Simulation summary

[r2SCAN+rVV10] PSG with a 1:8 P:Si atomic ratio (modeled as Si32P4O74), one NH3 molecule, at one cell's bottleneck, in a ring of 11 Si, 1 P and 12 O atoms, centred 1.79 Å from the nearest atom of the undisturbed glass, closest contact N to Si 1.94 Å, at the transition state (remark: the glass is a bond-switching model): highest harmonic frequency of the guest (host atoms fixed) = 3500 cm⁻¹, 2nd highest guest harmonic frequency in the frozen-host approximation = 3470 cm⁻¹, rigid-host harmonic frequency ω of guest mode 3 (in descending order of frequency) = 3390 cm⁻¹, 4th highest guest harmonic frequency in the frozen-host approximation = 1640 cm⁻¹, 5th highest guest harmonic frequency in the frozen-host approximation = 1610 cm⁻¹, 6th highest guest harmonic frequency in the frozen-host approximation = 1350 cm⁻¹
[ωB97X-D3(BJ)] gaseous GeH(OH), name: hydrido(hydroxo)germanium: distance from central Ge to ligand H = 1.591 Å, R_Ge–O = 1.790 Å, θ(H–Ge–O) = 92 deg
[PBEsol on r2SCAN geometries] an extra Pb atom in amorphous Pd78Cu6Si16, relaxed from the largest voids, mean over sites (remark: not checked against measurements; a learned potential made the glass): solution energy with respect to elemental bulk Pb = -0.18 eV, transition-state solution energy for the easiest hop, relative to bulk lead = 1.08 eV
[LAK] Al on Si's site in a stack of amorphous SiO2 between Ru(0001) electrodes with 1.1 more O per nm², 2.6 Å from the electrode's outer plane at interface 1, at a site bonded to 4 O, 10.5×10¹³ per cm² (remark: one site in one model; not checked against measurements): formation energy at the electrode's Fermi level (against fcc Al and Si) = -0.57 eV
[optB88-vdW//rev-vdW-DF2] dissociation of adsorbed MoOF2 into adsorbed MoOF and F on Mo(111) (remark: this method puts whole depositions too far uphill): reaction energy with each species adsorbed separately = 0.07 eV
[LAK + Boltzmann transport with a constant mean free path] orthorhombic ZrSi2 (zirconium silicide) (Cmcm), geometry optimized at the r²SCAN level, axis convention c < a < b (remark: the same calculation in r2SCAN missed its lab check; so anisotropic that a polycrystal's value can lie far from the mean): apparent charge-carrier density from the modulus of the mean Hall constant at 295 K = 0.427 ×10²² cm⁻³, 295 K Hall mobility per nm of MFP = 6.03 cm2/V·s
[r2SCAN + T-matrix and Boltzmann transport] monoclinic HfO2, Be incorporated on the Hf sublattice (Be(Hf)), charge state -2, off-site Be (interstitial–vacancy-like), free-carrier scattering neglected, defect concentration 1×10²⁰ cm⁻³ (remark: this method missed its lab check on dopants that give free carriers; the defect's scattering is probably a little low; the host's anharmonic force constants fit less well than usual): mean inverse phonon lifetime at 1.5 THz from defect-induced force-constant changes alone = 23 ns⁻¹, mean inverse phonon lifetime at 2 THz from defect-induced force-constant changes alone = 140 ns⁻¹, mean inverse phonon lifetime at 3 THz from defect-induced force-constant changes alone = 90 ns⁻¹, mean inverse phonon lifetime at 4 THz from defect-induced force-constant changes alone = 80 ns⁻¹, mean inverse phonon lifetime at 6 THz from defect-induced force-constant changes alone = 93 ns⁻¹, mean inverse phonon lifetime at 8 THz from defect-induced force-constant changes alone = 99 ns⁻¹
[DD-RSH-CAM] 4H-SiC (P63mc), Fe on Si's site, on the 2b site with 4 C neighbours at a mean 1.89 Å: Fe–C nearest-neighbour bond length for charge +1 = 1.95 Å, off-center distance of the Fe dopant, charge state +1 = 0.03 Å, Fe–C nearest-neighbour bond length for charge 0 = 1.99 Å, off-center distance of the Fe dopant, charge state 0 = 0.01 Å, Fe–C nearest-neighbour bond length for charge -1 = 2.01 Å, off-center distance of the Fe dopant, charge state -1 = 0.00 Å
[rev-vdW-DF2//r2SCAN+rVV10] SiMe4 adsorbed on amorphous SiO2 with 4.1 Si-CH3 per nm², undissociated, 0.69 molecules/nm² (remark: not checked against measurements; one small patch, and a learned potential made the glass): adsorption energy (negative if bound) = -0.35 eV
[B2GP-PLYP-D3(BJ)//ωB97X-D3(BJ)] gaseous W(NtBu)2, name: bis(tert-butylimido)tungsten (remark: not checked against measurements): vertical electron affinity (VEA) = 0.93 eV, EA_adiab = 1.14 eV, E(neutral) − E(anion) at the anion's equilibrium geometry = 1.36 eV
[RPBE] (001)-oriented fcc Rh/fcc Ir bimetallic interface, stack given from the bottom up, maximum strain 0.6%, parallel close-packed rows (remark: the same calculation in r2SCAN missed its lab check; an idealized interface): Wa for Ir over Rh = 4.88 J/m²
[RPBE] Sb adatom on Ta(110), before reaction with the surface (remark: the same calculation in r2SCAN+rVV10 missed its lab check): energy released on adsorbing a free atom from vacuum (positive if exothermic) = 4.00 eV
[r2SCAN on HSE06 geometries] zinc-blende Si0.5Ge0.5, B–vacancy complex (B(Ge)–V(Si)), an ordered alloy, charge 0, spin 1/2, about Cs symmetry, nucleus: Ge with 4 Si at 2.40 to 2.41 Å, 3.95 Å from the atom with the most spin, mean of 2 alike: spin-up minus spin-down electron count in the atom's Voronoi cell = 0.034 electrons
[rev-vdW-DF2] reaction HCOOH* → HCO* + OH* on Ru(10-15) precovered with 0.6 cymene per nm², 1.69 nm² cell, cymene: p-cymene (remark: this method missed its lab check on clean surfaces' barriers; the search may have missed a lower arrangement of the layer): reverse barrier referenced to the products adsorbed separately = 1.49 eV
[RPBE ΔSCF on r2SCAN+rVV10 geometries] Ir(111) surface with a 1/4 ML (2×2) oxygen overlayer in fcc hollow sites, C atom (in C2H3O; bonded to 3 H and C) of reacted acetic acid (split into C2H3O (on Ir and O) and OH (on Ir)), at a coverage of 0.98/nm² (remark: other products may be lower): carbon 1s electron binding energy below the Fermi level after calibration against a single experimental peak = 284.73 eV
[r2SCAN+rVV10] wurtzite Al0.67Sc0.33N with Gd on 12.5% of the cation sites, stress-free, one quasi-random Al26Sc16Gd6N48 cell, single domain: clamped-ion piezoelectric constant e33 = -0.52 C/m², internal-strain contribution to the piezoelectric constant e33 = 3.13 C/m², clamped-ion component C33 of the elastic tensor = 341 GPa
[PBE0-D3(BJ)] gas-phase reaction Sc(guan)3 → Sc(guan)2 + guan, guan: N,N'-diisopropyl-2-dimethylamidoguanidinato: Sc-N bond distance to the departing ligand in the reactant complex = 2.214 Å, total Mayer-Wiberg bond order to the leaving ligand = 0.84, Q_Bader(L), L = leaving ligand, reactant geometry = -0.70 e, electronic dissociation energy to frozen fragments = 552 kJ mol⁻¹
[optB88-vdW//rev-vdW-DF2] dmap adsorbed on Ni/Si-terminated NiSi(111) precovered with 7.8 O per nm², 1.16 nm² cell, dmap: 1-dimethylamino-2-propoxide (remark: the same calculation in rev-vdW-DF2 missed its lab check on clean surfaces; the surface itself rearranges; the layer rearranges into a lower form than its reference; the layer has a lower arrangement that the search missed; the search may have missed a lower arrangement of the layer): formation energy with CH4(g), H2O(g), NH3(g) and H2(g) as reference species = 2.34 eV, shift in adsorption energy vs. the clean surface (positive if weaker) = 0.12 eV
[r2SCAN on HSE06 geometries] Si, B–vacancy pair (B(Si)–V(Si)), charge -1, spin 1, about C3v symmetry, nucleus: B with 3 Si at 2.04 Å, part of the defect, 4.16 Å from the atom with the most spin: nuclear quadrupole coupling constant of ¹¹B = 4.05 MHz, spin-up minus spin-down electron count in the atom's Voronoi cell = -0.003 electrons
[LAK on r2SCAN geometries] non-crystalline In-Zn oxide of metal composition In:Zn = 1:2, Zn atom (bonded to 5 O; 3.29 Å from the defect) at interstitial H (charge -1; as H on metal; nearest metals Zn at 1.6 Å, In at 2.0 Å, Zn at 2.3 Å, Zn at 2.8 Å and In at 3.3 Å) (remark: such values missed their lab check; a learned potential made the glass; usually not the lowest form at this charge): ⁶⁷Zn quadrupolar coupling constant C_Q = 12.7 MHz
[a mean-field microkinetic model on optB88-vdW//rev-vdW-DF2 (worse than guessing on published processes)] thermal atomic layer deposition of Al3Ta on the aluminum-terminated (110) surface of Al3Ta from Ta(N(CH3)2)5 followed by AlH(CH3)2, doses: 10 Pa for 2 s then 100 Pa for 10 s, with 5 s purges (remark: this model missed its lab check; the model has no sink for the precursor's carbon, so any that stays limits growth; no growth of Al3Ta, with solid AlN favoured; that may be false, as this functional puts deposition too far uphill; the co-reactant alone keeps depositing its own metal; not yet steady): net growth per cycle of aluminum at a deposition temperature of 200 °C = 0.37 atoms/nm², net growth per cycle of tantalum at a deposition temperature of 200 °C = 0.0073 atoms/nm²
[RPBE//rev-vdW-DF2] reaction Al(CH3CH(CH2)CH3)(CH3CH(CH3)O)* → Al(CH3CH(CH2)CH3)* + CH3CH(CH3)O* on Al-terminated γ-TiAl(110): ETS − EIS, with the adsorbed reactant as initial state = 0.63 eV
[transition-state theory on CCSD(T)//PBE0-D3(BJ)] gas-phase reaction TaF5 + H2 → TaHF4 + HF (remark: not checked against measurements; the saddle lies below the separated products): base-10 logarithm of the per-molecule reaction rate in s⁻¹ at 200 °C and p(co-reactant) = 100 Pa = -13.0, base-10 logarithm of the per-molecule reaction rate in s⁻¹ at 300 °C and p(co-reactant) = 100 Pa = -10.0, base-10 logarithm of the per-molecule reaction rate in s⁻¹ at 400 °C and p(co-reactant) = 100 Pa = -7.9
[HSE06 ΔSCF] HfO2-on-silicon system with (001) substrate orientation, O atom (bonded to 4 Hf at 2.07 to 2.42 Å; 4.0 Å from the defect's centre; 2.9 Å into the amorphous HfO2 from the interface) at a Si dangling bond (backed by three Si) with Sb in place of the Si (charge 0; 0.3 Å into the Si from the interface) in a stack (remark: atoms' shifts narrowly missed their lab check; one small model of the interface): O 1s core-electron binding energy shift (ΔCEBE), zeroed at the interior average of the amorphous HfO2 film without the defect = -0.08 eV
[scalar-relativistic LDA] Ar–Sb pair (neutral atoms, isolated), lowest electronic state found, relative to the separated-atom limit (remark: not checked against measurements): V(r = 2 Å) = 3.642 eV, V(r = 2.2 Å) = 1.960 eV, V(r = 2.4 Å) = 1.274 eV, V(r = 2.6 Å) = 0.768 eV, V(r = 2.8 Å) = 0.355 eV, V(r = 3 Å) = 0.138 eV
[r2SCAN+rVV10] polar orthorhombic (Pca21) Hf0.5Zr0.5O2 with Ti on 12.5% of the cation sites, (111) film at 0% biaxial strain, one quasi-random Hf14Zr14Ti4O64 cell: cell volume per cation = 32.92 Å3, mean polar shift of the anions from ideal fluorite positions = 0.276 Å, mean biaxial stress (tension positive) = -0.2 GPa
[HSE] InP (indium phosphide), interstitial Pt (Pt(i)) (remark: a lower state may be missing; this method missed its lab check on levels): spectral width of the emission at T = 300 K (e⁻ capture, initial q = +1) = 0.24 eV
[ωB97M-V//r2SCAN+rVV10] HfF4 (bulk) (C2/c), etch reaction HfF4(s) + 2 Hhfac(g) → HfF2(hfac)2(g) + 2 HF(g) (remark: only r2SCAN+rVV10 has a lab check's verdict): total reaction energy per atom removed = 2.14 eV
[DD-r2SCAN] zinc-blende AlAs (F-43m), Co on Al's site, net spin 2 μB at charge 0 and 3 μB at charge -1 (remark: the carrier changes its orbital on the way; from an extrapolated curve; such barriers missed their lab check, and real ones can be far lower): classical hole-capture energy barrier from the crossing of the configuration-coordinate curves, initial charge -1 = 0.17 eV
[LAK] N on O's site in a stack of monoclinic HfO2(010) between TiN(001) electrodes, distance to the outermost electrode plane 4.3 Å, interface 1, in HfO2 (monoclinic), coordination 3 Hf, sheet density 9.4×10¹³ cm⁻² (remark: one site in one model; includes another atom's leaving its site): Bader charge transfer from defect to electrode, in electrons gained by the electrode = -1.40, Bader charge of the N atom = -1.80 e
[r²SCAN] diamond-cubic Ge (Fd-3m), interstitial O next to interstitial O, at the measured lattice, charge 0, Cs symmetry, local vibrational mode: the 4th highest of 4, shared by the defect's O and O: ν_harm = 493 cm⁻¹, harmonic vibrational wavenumber after ¹⁶O → ¹⁸O substitution of both defect O atoms = 474 cm⁻¹
[PBEsol + Boltzmann transport] D019 Al3Y (P6_3/mmc) (remark: the same calculation in r2SCAN missed its lab check): a-axis phonon-limited resistivity at 673 K = 59.2 micro-ohm cm, ρph along the c axis at 673 K = 29.1 micro-ohm cm, directionally averaged electron-phonon resistivity at 673 K = 44.0 micro-ohm cm